Compound  Space group  Functional  Remark  Result
Pr5InAs4  Cmcm  DFT-HSE06  4f levels left out  calculated energy gap 0.0 eV
SnP2N4  Pna21  r²SCAN+rVV10  -  K0 103 GPa
ScNiSi2  Cmcm  DFT-r2SCAN  -  enthalpy of formation -0.8 eV atom⁻¹
ScMn2Co2Ni2SnSb2  I-4m2  DFT-r2SCAN  -  K0 124 GPa
Ti5TaPd8  P4/mmm  DFT-r2SCAN  -  enthalpy of formation -0.6 eV atom⁻¹
ScTe2  P-3m1  DFT (LDA)  -  K0 37 GPa
TlPrF4  Pnma  DFT-r2SCAN  4f moments left out  magnetization M 0.0 μB per atom
KBa2Pu2O6F  Cmc21  r²SCAN+rVV10  -  average volume per atom 18 Å³/atom
NaLi6Pb8Cl24  C2  DFT-HSE06  -  calculated energy gap 1.5 eV
CaHfGe2Se6  R3  HSE06+D3  -  enthalpy of formation -1.0 eV atom⁻¹
(001)-oriented ZrPdAu surface  Pnma  the study of adsorption in HSE06 (starting from r²SCAN's structures)  -  Ead of H using HSE06 -0.59 eV; energy of adsorption of OH from the Heyd–Scuseria–Ernzerhof (HSE06) functional -1.07 eV; HSE06 adsorption energy of H relative to that of OH 0.48 eV
(0001)-oriented TlNb3O6 surface  R-3  r²SCAN+rVV10  -  surface energy per unit area 0.3 J/m2